Computed values

indium interstitial close to the amorphous HfO2/amorphous InGaZn4O7 interface (0.4 Å into the amorphous HfO2 from interface 1, bonded to 4 O at charge +3, bonded to 3 O at charge +1) was studied in HSE06 (remark: one site in one model; shallow levels aren't counted; includes a wider rearrangement of the stack; its depth differs with its charge), where its stable charge across the gap of amorphous InGaZn4O7 equals 3 e.